First-principles data

crystal & system & theory & remark & result \\
\hline
the reaction ZnCl2* → ZnCl* + Cl* on Ir(111) & - & r2SCAN+rVV10//rev-vdW-DF2 & this method puts whole depositions too far uphill & energy of reaction with all species adsorbed separately -0.12 eV \\
amorphous Al2O3 with 7.2 OH/nm² & reaction [C2H5O]* + Hf(NMe2)4 → NMe2* + [C2H5O]Hf(NMe2)3 (Hf(NMe2)4 = tetrakis(dimethylamido)hafnium) at a full inhibitor layer of ethanol (bound by EtOH + OH* → C2H5O* + H2O; 5.4 per nm²), less one molecule per cell,, slab cell with a surface area of 1.11 nm² & optB88-vdW//r2SCAN+rVV10 & not checked against measurements; one patch of a glass that a learned potential made; the separated products may be too high; the slab has a lower form & overall reaction energy, separated reactants to separated products -0.08 eV \\
reaction SiBr3I* → SiBr3* + I* on Si-terminated ZrSi2(021) (axes c < a < b) & - & r2SCAN+rVV10//rev-vdW-DF2 & not checked against measurements & energy of reaction with all species adsorbed separately -2.04 eV \\
the reaction H2O* + Br* → HBr* + OH* on Mo/N-terminated β-Mo2N(001) & - & r2SCAN+rVV10//rev-vdW-DF2 & not checked against measurements & energy of reaction with all species adsorbed separately 1.66 eV \\
F atom transfer from adsorbed TiF4 to the Al-terminated Al3Ti(110) surface, leaving TiF3* & - & rev-vdW-DF2 & this method puts whole depositions too far uphill & energy of reaction with all species adsorbed separately 0.85 eV \\
the reaction cyclo[CCHCH(O)CH2CH2CH]* → cyclo[CCCH2CH2CH(O)CH]* + H* on W(110) & - & rev-vdW-DF2 & not checked against measurements & energy of reaction with all species adsorbed separately -0.91 eV \\
amorphous SiO2 with 4.1 OH/nm² & reaction O-[C3H9Si]* + Hf(OiPr)4 → O-Hf(OiPr)3* + [C3H9Si]OiPr (Hf(OiPr)4 = tetraisopropoxohafnium) at a full inhibitor layer of (dimethylamino)trimethylsilane (bound by SiMe3(NMe2) + H* → SiC3H9* + C2H7N; 2.8 per nm²), slab cell with a surface area of 1.45 nm² & HSE06-D3(BJ)//r2SCAN+rVV10 & not checked against measurements; one patch of a glass that a learned potential made; the slab has a lower form & ΔE, separated reactants → adsorbed products -0.68 eV \\
bond-breaking step that turns adsorbed CH2CCHCCH into adsorbed CHCCHCCH plus hydrogen adatom on Al/Co-terminated CoAl(110) & - & r2SCAN+rVV10//rev-vdW-DF2 & not checked against measurements; the slab's lower magnetic state isn't used & energy of reaction with all species adsorbed separately -0.47 eV \\
BH2OC(CH3)(CHC(CH3)(O))* → BHOC(CH3)(CHC(CH3)(O))* + H* on Ru(10-15) & - & optB88-vdW//rev-vdW-DF2 & not checked against measurements & energy of reaction with all species adsorbed separately -0.31 eV \\
the reaction NH3* + I* → NH2* + HI* on N-terminated ε-TaN(10-11) & - & optB88-vdW//rev-vdW-DF2 & not checked against measurements & energy of reaction with all species adsorbed separately 1.28 eV \\
CCHCHCHCCHCH2CO + O → CCHCHCHCCCH2CO + OH reaction with all species adsorbed on Rh(211) & - & rev-vdW-DF2 & not checked against measurements & energy of reaction with all species adsorbed separately -0.22 eV \\
Co(CO)3(NO)* → Co(CO)3* + NO* on Co(0001) & - & rev-vdW-DF2 & this method puts whole depositions too far uphill; a ligand is bound by another atom than usual & energy of reaction with all species adsorbed separately -0.21 eV \\
loss of the Br ligand from Al(N(CH3)2)Br* to form Al(N(CH3)2)* and Br* on Al-terminated gamma-TiAl(110) & - & optB88-vdW//rev-vdW-DF2 & this method puts whole depositions too far uphill & energy of reaction with all species adsorbed separately 0.80 eV \\
CaMgSi2O6 glass & reaction Ca-O + H2O → Ca-OH + H-O of one molecule with one Ca-O bond, for one 2.27 Å Ca–O linkage taken as typical, its attacked Ca having 6 bonds to O and its outgoing O having 1 to Si and 2 to Ca, at 117° and 135° to the linkage & r2SCAN on r2SCAN+rVV10 geometries & the same calculation in r2SCAN+rVV10 missed its lab check on reaction energies; a learned potential made the glass; other bonds change too; the search is unsure in glasses with a metal; the attacked bond doesn't fully break & reaction energy ΔE referenced to the isolated molecule and the bare glass, negative if favorable 0.66 eV \\
the reaction N2H4* + O* → NH2NH* + OH* on Mo(110) & - & r2SCAN+rVV10//rev-vdW-DF2 & not checked against measurements & energy of reaction with all species adsorbed separately -0.17 eV \\
the reaction SiClOC(CH3)(CHC(CH3)(O))* → acac* + SiCl* on Co/Si-terminated CoSi(100) & acac: acetylacetonate & optB88-vdW//rev-vdW-DF2 & not checked against measurements & energy of reaction with all species adsorbed separately 0.36 eV \\
Al(111) with 0.9 Br per nm² on its terrace & etch step *AlBr + *Br → AlBr2(g) (the Al is an adatom, and takes Br from the terrace), 1.10 nm² cell & rev-vdW-DF2//r2SCAN+rVV10 & not checked against measurements & reaction energy to the adsorbed products, before desorption -0.27 eV \\
P2O5-SiO2 glass with an atomic ratio Si:P of 8:1 (model composition Si32P4O74) & reaction Si-O + H2 → Si-H + H-O of one molecule with one Si-O bond, at a typical Si–O–Si linkage of 148°, breaking bond 1.62 Å, target Si bonded to 4 O, leaving O to 2 Si & r2SCAN on r2SCAN+rVV10 geometries & the same calculation in r2SCAN+rVV10 missed its lab check on reaction energies; the glass is a bond-switching model & reaction energy ΔE referenced to the isolated molecule and the bare glass, negative if favorable 1.55 eV \\
reaction cyclo[C(CH3)CH2CH2CHCH]* → MeCpH* + H* on Al/Sc-terminated Al3Sc(111) & MeCpH: 1-methylcyclopentadiene & optB88-vdW//rev-vdW-DF2 & not checked against measurements & energy of reaction with all species adsorbed separately -0.10 eV \\
Mo(CO)4* dissociation to Mo(CO)3* and CO* on the silicon-terminated hexagonal MoSi2(10-11) surface & - & rev-vdW-DF2 & this method puts whole depositions too far uphill & energy of reaction with all species adsorbed separately -0.69 eV \\
TiO2 glass & reaction Ti-O + NH3 → Ti-NH2 + H-O of one molecule with one Ti-O bond, local geometry of one site selected for a low transition state: Ti–O 1.78 Å, Ti–O–Ti 131°, 5 O nearest neighbours at the attacked Ti, 2 Ti at the leaving O & PBE0-D3(BJ) on r2SCAN+rVV10 geometries & the same calculation in r2SCAN+rVV10 missed its lab check on reaction energies; a learned potential made the glass; other bonds change too; the search is unsure in glasses with a metal; the attacked bond doesn't fully break & reaction energy ΔE referenced to the isolated molecule and the bare glass, negative if favorable -0.26 eV \\
Pt(CH3)2* → Pt(CH3)* + CH3* on Pt(111) & - & r2SCAN+rVV10//rev-vdW-DF2 & this method puts whole depositions too far uphill & energy of reaction with all species adsorbed separately -0.14 eV \\
Al(C2H5)Cl2* → Al(C2H5)Cl* + Cl* on the Al-terminated θ-CuAl2(001) surface & - & r2SCAN+rVV10//rev-vdW-DF2 & this method puts whole depositions too far uphill & energy of reaction with all species adsorbed separately 0.22 eV \\
formation of C2H6* and Zn* from Zn(C2H5)* and H* on Cu(111) & - & optB88-vdW//rev-vdW-DF2 & this method puts whole depositions too far uphill & energy of reaction with all species adsorbed separately -0.39 eV \\